{"compound": "Cr2TeO6", "system": "(001)-oriented slab, ~9 Å thick, outermost O replaced by S", "method": "PBEsol", "average nearest-neighbor distance [Å]": 1.934, "thickness t measured between outermost atomic centres [Å]": 9.776, "nearest-neighbour distance from a substitution site to the rest of the slab [Å]": 2.026}